Simulation summary

Within SG4, Ta$_2$WTeS$_5$ (Cm, monoclinic) (remark: doubtful: it includes the strain energy of another functional's geometry) is found to have a ΔH$_{mix}$ relative to Ta$_2$WTe$_6$ (C2/m) and Ta$_2$WS$_6$ (C2/m) of -15.16 meV atom⁻¹.